Computed values

* Pd4S0.75Se0.25 (P-421c, #114), random solid solution: r2SCAN ΔEf -0.20 eV atom⁻¹
* scheelite calcium tungstate, O-site F (F_O): r2SCAN with HSE06 band edges 300 K emission peak width (FWHM) for capture of a VBM hole by the 0 charge state 0.69 eV